Simulation summary

Calculations on SeZn in F4̄3m, #216 (in shear on (111) along [11-2], other stresses relaxed) with r2SCAN yield a stored elastic energy under 21% shear deformation of 56.8 meV/atom, a stored elastic energy under 24.5% shear deformation of 74.2 meV/atom, a stored elastic energy under 28% shear deformation of 93.0 meV/atom, a stored elastic energy under 31.5% shear deformation of 112.9 meV/atom, a stored elastic energy under 35% shear deformation of 133.9 meV/atom and a stored elastic energy under 38.5% shear deformation of 156.0 meV/atom. Calculations on CeO₂ in Fm3̄m, #225 (fluorite-type structure, in shear on (001) along [100], other stresses relaxed) with r2SCAN yield a stored elastic energy under 21% shear deformation of 99.9 meV/atom and a stored elastic energy under 24.5% shear deformation of 134.8 meV/atom. With r2SCAN, we obtain for Zr in P6₃/mmc, #194 (in shear on (0001) along [1-100], other stresses relaxed) a stored elastic energy under 17.5% shear deformation of 61.0 meV/atom, a stored elastic energy under 19.2% shear deformation of 70.7 meV/atom and a stored elastic energy under 21% shear deformation of 79.8 meV/atom. Calculations on an ordered alloy with Si on 1 of 8 Ti sites in TiN in Fm-3m (neutral Ti7SiN8 cell of symmetry Fm-3m, in tension along [100], other stresses relaxed) with r2SCAN yield a strain energy at 1% tensile strain of 1.6 meV/atom, a strain energy at 2.5% tensile strain of 9.1 meV/atom, a strain energy at 5% tensile strain of 32.9 meV/atom, a strain energy at 7.5% tensile strain of 67.2 meV/atom, a strain energy at 10% tensile strain of 108.5 meV/atom and a strain energy at 12.5% tensile strain of 153.9 meV/atom. Calculations on BeTe in F4̄3m, #216 (in shear on (111) along [11-2], other stresses relaxed) with r2SCAN yield a stored elastic energy under 21% shear deformation of 89.8 meV/atom, a stored elastic energy under 24.5% shear deformation of 117.3 meV/atom, a stored elastic energy under 28% shear deformation of 146.9 meV/atom, a stored elastic energy under 31.5% shear deformation of 178.2 meV/atom, a stored elastic energy under 35% shear deformation of 211.1 meV/atom and a stored elastic energy under 38.5% shear deformation of 245.1 meV/atom. With r2SCAN, we obtain for SiC in P63mc (6H polytype, in shear on (0001) along [2-1-10], other stresses relaxed) a stored elastic energy under 21% shear deformation of 227.8 meV/atom, a stored elastic energy under 24.5% shear deformation of 300.6 meV/atom, a stored elastic energy under 28% shear deformation of 378.5 meV/atom and a stored elastic energy under 31.5% shear deformation of 459.9 meV/atom. With r2SCAN, we obtain for Ni2Si in Pnma (Co2Si-type structure, axes b < a < c, in tension along [100], other stresses relaxed) a strain energy at 1% tensile strain of 0.5 meV/atom, a strain energy at 2.5% tensile strain of 2.8 meV/atom, a strain energy at 3.8% tensile strain of 5.7 meV/atom, a strain energy at 4.4% tensile strain of 7.3 meV/atom, a strain energy at 5% tensile strain of 9.1 meV/atom and a strain energy at 6.2% tensile strain of 12.6 meV/atom. Calculations on O₂Si in P4₁2₁2, #92 (α-cristobalite structure, in shear on (011) along [100], other stresses relaxed) with r2SCAN yield a stored elastic energy under 1.4% shear deformation of 0.3 meV/atom, a stored elastic energy under 3.5% shear deformation of 1.9 meV/atom, a stored elastic energy under 7% shear deformation of 7.7 meV/atom, a stored elastic energy under 10.5% shear deformation of 17.3 meV/atom, a stored elastic energy under 14% shear deformation of 30.5 meV/atom and a stored elastic energy under 17.5% shear deformation of 47.5 meV/atom. Calculations on Pd in Fm3̄m, #225 (in tension along [100], other stresses relaxed) with r2SCAN (remark: a lower, probably false magnetic state was set aside; past the first instability in r2SCAN) yield a strain energy at 7.5% tensile strain of 18.3 meV/atom, a strain energy at 10% tensile strain of 33.4 meV/atom, a strain energy at 12.5% tensile strain of 54.6 meV/atom, a strain energy at 15% tensile strain of 81.9 meV/atom, a strain energy at 17.5% tensile strain of 114.8 meV/atom and a strain energy at 20% tensile strain of 152.5 meV/atom. With r2SCAN, we obtain for NNb in Fm3̄m, #225 (in compression along [111], other stresses relaxed) (remark: in r2SCAN the structure is unstable, or nearly so, even before it's strained) a strain energy at 20% compressive strain of 351.7 meV/atom. Calculations on NZr in Fm3̄m, #225 (in tension along [211], other stresses relaxed) with r2SCAN yield a strain energy at 1% tensile strain of 1.3 meV/atom, a strain energy at 2.5% tensile strain of 8.2 meV/atom, a strain energy at 5% tensile strain of 31.8 meV/atom, a strain energy at 7.5% tensile strain of 68.9 meV/atom, a strain energy at 10% tensile strain of 117.1 meV/atom and a strain energy at 12.5% tensile strain of 173.0 meV/atom. With r2SCAN, we obtain for an ordered alloy formed by replacing 1 out of every 8 In atoms with Mg in InP in F4̄3m, #216 (neutral In7MgP8 cell of symmetry F-43m, in tension along [111], other stresses relaxed) a strain energy at 15% tensile strain of 149.2 meV/atom, a strain energy at 16.6% tensile strain of 177.8 meV/atom, a strain energy at 17.5% tensile strain of 195.2 meV/atom, a strain energy at 18.1% tensile strain of 206.4 meV/atom, a strain energy at 18.8% tensile strain of 217.1 meV/atom and a strain energy at 20% tensile strain of 234.2 meV/atom. Calculations on Ag in Fm3̄m, #225 (in tension along [100], other stresses relaxed) with r2SCAN (remark: past the first instability in r2SCAN) yield a strain energy at 27.5% tensile strain of 197.9 meV/atom, a strain energy at 30% tensile strain of 229.9 meV/atom, a strain energy at 32.5% tensile strain of 262.4 meV/atom, a strain energy at 35% tensile strain of 295.2 meV/atom, a strain energy at 37.5% tensile strain of 328.0 meV/atom and a strain energy at 40% tensile strain of 360.4 meV/atom. With r2SCAN, we obtain for Ag₃Sn in Pmmn, #59 (D0a structure, axes b < c < a, in tension along [001], other stresses relaxed) (remark: past the first instability in r2SCAN) a strain energy at 17.5% tensile strain of 64.3 meV/atom, a strain energy at 20% tensile strain of 77.2 meV/atom, a strain energy at 22.5% tensile strain of 90.0 meV/atom, a strain energy at 25% tensile strain of 102.6 meV/atom and a strain energy at 27.5% tensile strain of 114.7 meV/atom.